r2SCAN+rVV10 predicts that WTeSe (C2/m) (evaluated at temperature T = 600 K) (remark: metallic, and in good metals electrons carry most of the heat; the lattice part leaves out scattering by electrons, so may be too high) has an a-axis lattice thermal conductivity of a single 100 nm grain of 1.3 W m⁻¹ K⁻¹, a phonon thermal conductivity in the b direction inside one 100 nm grain of 3.8 W m⁻¹ K⁻¹ and a κL along c in a single 100 nm grain of 5.8 W m⁻¹ K⁻¹.
r²SCAN gives AuIrS2 (P6_3/mmc) (evaluated at temperature T = 600 K) an a-axis lattice thermal conductivity of a single 100 nm grain of 9.3 W m⁻¹ K⁻¹, a phonon thermal conductivity in the b direction inside one 100 nm grain of 9.3 W m⁻¹ K⁻¹ and a κL along c in a single 100 nm grain of 10 W m⁻¹ K⁻¹.